compound & symmetry & system & theory & remark & E_surf [J/m²] \\
\hline
Sr3Ca5 (11-20) & No. 166 & 4.0 Å film & MACE-MPA-0 (machine-learned potential) & - & 0.40 \\
Rb2ReI6 (111) & No. 225 & 13.0 Å film & HSE12 & not the ground state; doubtful: it includes the strain energy of another functional's geometry & 0.04 \\
NbIr (101) & No. 123 & 6.9 Å film & DFT-r2SCAN & doubtful: the cells may differ in a second way, such as a distortion that only some of them made, so their differences needn't come from the stated change & 2.54 \\
BaPd2GaSb & P4/nmm & (100) surface, 9.3 Å film & PET-OMAD-S (machine-learned potential) & - & 0.71 \\
La5InSe4 & I4/m & (100) surface, 9.7 Å film & PET-OMat-S (machine-learned potential) & - & 0.66 \\
Pd2Ag2Al & I4/mmm & (110) surface, 4.1 Å film & EAM (force field) & - & 1.28 \\
V11Cr (010) & No. 65 & 18.8 Å film & r2SCAN+rVV10 & - & 2.96 \\
Sc4CoSb (110) & No. 15 & 12.8 Å film & PBEsol+U & doubtful: it includes the strain energy of another functional's geometry & 0.97 \\
Pt2Te (0001) & No. 194 & 13.0 Å film & rVV10 & - & 1.98 \\
VRh3 & Pm-3m & (111) surface, 6.5 Å film & DFT-PBEsol & - & 2.67 \\
GdPdSb2 & P4/nmm & (101) surface, 8.0 Å film & DFT-PBEsol & - & 0.92 \\
Y3Cu4Zn2 & C2/m & (110) surface, 3.9 Å film & DFT-HSE06 & doubtful: it includes the strain energy of another functional's geometry & 1.30 \\
Ta4NbC4 (001) & No. 87 & 8.9 Å film & rMS-RPBEl & doubtful: it includes the strain energy of another functional's geometry & 1.80 \\
AuCu2SiS4 & I-42m & (100) surface, 13.4 Å film & r2SCAN-L & doubtful: it includes the strain energy of another functional's geometry & 0.47 \\
Ti2Si (10-10) & No. 194 & 15.2 Å film & HSEsol & doubtful: it includes the strain energy of another functional's geometry & 2.78 \\
Cs2TcBr6 (111) & No. 225 & 12.1 Å film & DFT-PBEsol & - & 0.08 \\